Computed values

Hg2Cd [I4/mmm], r2SCAN structure
functional: r²SCAN with spin–orbit coupling + Boltzmann transport with a constant mean free path
remark: not checked against measurements; the lattice has imaginary phonons at 295 K in one or more functionals
transverse orbital magnetoresistance Δρ/ρ (averaged over three axes, with field times mean free path at 100 T nm): 1.7 %
transverse orbital magnetoresistance Δρ/ρ (averaged over three axes, with field times mean free path at 1000 T nm): 40 %
longitudinal orbital magnetoresistance Δρ/ρ (averaged over three axes, with field times mean free path at 100 T nm): 1.2 %
longitudinal orbital magnetoresistance Δρ/ρ (averaged over three axes, with field times mean free path at 1000 T nm): 22 %

CHOH(ads) → COH(ads) + H(ads) on Si-terminated Mo₅Si₃(110)
functional: harmonic transition-state theory on RPBE//rev-vdW-DF2
log10 of the forward rate constant in s⁻¹ (200 °C): 12.0
log10 of the forward rate constant in s⁻¹ (300 °C): 12.3
log10 of the forward rate constant in s⁻¹ (400 °C): 12.6
log10 of the backward rate constant in s⁻¹ (300 °C, per site at unit coverages): 4.6

a-In–Ga–Zn–O with cation ratio In:Ga:Zn = 10:1:1, In atom (with a share of the trapped electrons; neighbours O at 2.13, 2.13 and 2.14 Å; nearest metal Zn at 2.92 Å; 2.63 Å from the defect) at an O vacancy holding one H (charge -1; as H on metal; the missing O was bonded to 4 In; nearest metals In at 2.2 Å, In at 2.4 Å, In at 2.5 Å, In at 2.6 Å and In at 2.6 Å)
functional: r²SCAN
remark: a learned potential made the glass; it may ionize in a larger cell; metals trap two of the electrons, and in HSE06 such forms are almost never as stable as charge +1
gain of s electrons in the atom's sphere (relative to the same atom without the defect): 0.19

initially clean m-ZrO₂(-111) after O → 2 Cl exchange at 3.0 O sites per nm², reaction O(surface) + Cl2(g) → 2 Cl(surface) + 1/2 O2(g), 1.33 nm² cell
functional: rev-vdW-DF2//r²SCAN+rVV10
remark: not checked against measurements
mean reaction energy (from zero up to this coverage): -0.89 eV

SiI₃N(C(CH₃)(NCH(CH₃)₂))(CH(CH₃)₂) adsorbed on the Si-terminated CoSi₂(111) surface
functional: r²SCAN+rVV10//rev-vdW-DF2
remark: the same calculation in rev-vdW-DF2 missed its lab check; a lower, chelated state may have been missed
adsorption energy (negative if bound): -0.41 eV
formation energy (against CH4(g), NH3(g), SiH4(g), HI(g) and H2(g)): 4.50 eV

amorphous Ga-Zn oxide (Ga:Zn = 1:2), Ga atom (bonded to 4 O at 1.82 to 1.88 Å) (the higher in coupling of 2 such), defect-free, quenched sample 2
functional: r²SCAN
remark: such values missed their lab check; a learned potential made the glass
quadrupole coupling C_Q of ⁷¹Ga: 18.8 MHz
field-gradient asymmetry η: 0.27

the reaction CH3CH2OH* → CH3CH2O* + H* on Ru(0001) precovered with 1.9 (EtCp) per nm², 1.59 nm² cell
functional: optB88-vdW//rev-vdW-DF2
remark: the same calculation in rev-vdW-DF2 missed its lab check on clean surfaces' barriers; any barrier to entering the layer is left out
energy of the transition state relative to the gas-phase reactant: -0.13 eV

non-crystalline In-Zn oxide of metal composition In:Zn = 1:5, O atom (bonded to 4 Zn; 3.25 Å from the defect) at an O vacancy holding two H (charge +2; as one H on metal and a hydroxyl; the missing O was bonded to 3 In; nearest metals In at 2.1 Å, In at 2.2 Å, In at 2.9 Å, Zn at 3.5 Å and In at 3.6 Å)
functional: LAK on r²SCAN geometries
remark: such values missed their lab check; a learned potential made the glass
quadrupole coupling C_Q of ¹⁷O: -2.00 MHz

4H-silicon carbide, nearest-neighbor Ge_Si–Va_C pair, 4H polytype, charge +1, spin 1/2, on the hexagonal site of Si and the quasi-cubic site of C, about Cs symmetry, nucleus: C with 4 Si at 1.85 to 1.91 Å, 3.74 Å from the atom with the most spin, mean of 2 alike
functional: PBEsol on HSE06 geometries
isotropic ¹³C hyperfine coupling a: 15.4 MHz
axial ¹³C hyperfine coupling b (A∥ = a + 2b): 2.35 MHz
net spin on the atom (in its Voronoi cell): 0.025 electrons

single Co adatom on Si-substituted Mo(110) (Si in 1/4 of the top layer)
functional: RPBE
remark: the same calculation in r2SCAN+rVV10 missed its lab check on metal adatoms; functionals disagree on its spin; the added element's arrangement is assumed
adsorption energy from the free atom (negative if bound): -3.796 eV

β-Si3N4(0001) with 6.0 NH2 and 6.0 NH per nm², Cl atom (in Cl3Hf; bonded to Hf) of the adsorbed product of the step N-H* + HfCl4 → N-HfCl3* + HCl, coverage 0.67 per nm²
functional: r²SCAN on r²SCAN+rVV10 geometries
remark: the product may have lower forms
Bader charge of Cl (ground state): -0.69 e
Bader charge of Cl (with the core hole, counting its charge): 0.05 e
adsorbate's gain of Bader electrons with the core hole (which overstates the charge transfer): 0.23

Si(110), with one H on each top Si atom, etch step (*Si)(*SiH)2SiH + HCl(g) → (*Si)(*SiH)2SiCl + H2(g) (HCl replacing H), 1.25 nm² cell
functional: rev-vdW-DF2//r²SCAN+rVV10
remark: r2SCAN+rVV10 missed its lab check on barriers; includes a rearrangement after desorption
overall barrier (largest rise from any state to a later one, desorption included): 1.26 eV

a free-standing (-111) film of 5 cation layers cut from monoclinic (P21/c) Hf0.5Zr0.5O2, Hf and Zr in alternate planes, with 5 H2O taken up on each face per 44 Å² cell
functional: one-shot HSE06 on r²SCAN+rVV10 orbitals and geometries
remark: not checked against measurements; some molecules are loosely bound and turn easily; sensitive to the arrangement of H
change in ionisation energy from the bare film (from the bulk band edge, mean of both faces): -1.32 eV

InGaZnO₄ in the amorphous phase, O atom (bonded to 1 In and 2 Ga; 3.66 Å from the defect) at an O vacancy (charge 0; the missing O was bonded to 1 In, 1 Ga and 1 Zn; nearest metals Ga at 1.8 Å, In at 2.1 Å, Zn at 2.4 Å, Ga at 2.8 Å and Ga at 3.2 Å)
functional: HSE06 on r²SCAN geometries
remark: such values missed their lab check; a learned potential made the glass; it may ionize in a larger cell
quadrupole coupling C_Q of ¹⁷O: 4.47 MHz

gas-phase reaction HfCpCl3 + Si(NH2)4 → Hf(NHSi(NH2)3)Cl3 + CpH, second reactant: a molecular model of an amino group; surface modeled: silicon nitride
functional: PW6B95-D3(BJ)//ωB97X-D3(BJ)
remark: not checked against measurements; the pair has a much lower bound form, so the molecule may stay on the site instead; the new group bends back onto the metal, which a surface may not allow
reaction enthalpy at 298 K: 20.3 kJ/mol

Ca/Ta co-substituted wurtzite AlN with cation-site fractions of 4.17% Ca and 2.08% Ta, stress-free, one quasi-random Al45Ca2TaN48 cell
functional: HSE
remark: not checked against measurements
lattice constant a: 3.142 Å
lattice constant c: 5.001 Å

α-cristobalite SiO2(101) with 4.9 single silanols per nm², reaction O-SiH(NMe2)2* → O-SiH2(NMe2)* + MeN=CH2 (β-hydride elimination; following O-H* + SiH(NMe2)3 → O-SiH(NMe2)2* + HNMe2; the grafted Si is bonded to one O of the surface), 1.63 nm² cell
functional: r²SCAN+rVV10
Bader charge of the reacting Si atom at the transition state: 3.05 e
Bader charge of the reacting N atom at the transition state: -1.23 e
Bader charge of the reacting C atom at the transition state: 0.48 e
Bader charge of the reacting H atom at the transition state: -0.44 e

Σ59 (553)[1-10] symmetric tilt grain boundary in rock-salt ZrN
functional: r²SCAN
shortest N-N distance: 2.60 Å
shortest N-Zr distance: 2.10 Å
shortest Zr-Zr distance: 2.93 Å

borophosphosilicate glass with three B and two P to 14 Si (modelled as Si28B6P4O75), reaction B-O + H2 → B-H + H-O of one molecule with one B-O bond, at one 1.35 Å bond picked for a low transition state, with the attacked B bonded to 3 O, and the leaving O to 1 B and 1 Si at an angle of 134° to the bond
functional: PBE0-D3(BJ) on r²SCAN+rVV10 geometries
remark: barely checked against measurements; the glass is a bond-switching model; probably about 0.2 eV too low, to judge by coupled cluster on molecules; the highest of 2 saddles; the attacked bond doesn't fully break
transition-state energy (relative to the free gas and the empty glass): 0.83 eV
activation barrier (from the molecule's lowest state beside the bond): 0.69 eV

gas-phase electron-impact dissociative ionization e + GaCl(OH)₂ → Ga(OH)₂⁺ + Cl + 2e
functional: B2GP-PLYP-D3(BJ)//ωB97X-D3(BJ)
remark: not checked against measurements
thermochemical threshold energy at 0 K: 11.99 eV

gaseous C2H5Br⁺, doublet, cation of: bromoethane
functional: ωB97X-D3(BJ)
zero-point energy: 1.773 eV
lowest harmonic wavenumber: 199 cm-1
highest harmonic wavenumber: 3211 cm-1

N₂ as a molecular interstitial in an amorphous oxide with cation composition In:Zn = 1:3, at a site beside a void where it rests at charge 0 as an N2 molecule, with N bonded to Zn at 2.06 Å, and N bonded to Zn at 2.46 Å, Fermi level at the conduction band minimum, against N2 gas
functional: r²SCAN
remark: a learned potential made the glass; not checked against measurements; without dispersion; one site in one model
formation energy (charge 0): 1.45 eV

the reaction SiF2CH3* → CH3* + SiF2* on Ni/Si-terminated NiSi(111)
functional: RPBE//rev-vdW-DF2
remark: not checked against measurements
reaction energy (each species adsorbed separately): -0.32 eV

HfO₂ in the polar orthorhombic Pca2_1 structure with Ce replacing 12.5% of the cations, the dopants filling adjacent (001) cation planes of the polar phase in turn, stress-free, Hf28Ce4O64 cell
functional: GGA-PBEsol
mean static permittivity (at fixed strain): 25.3
static permittivity along the long axis a (at fixed strain): 22.5
static permittivity along b (at fixed strain): 26.9
static permittivity along the polar axis c (at fixed strain): 26.6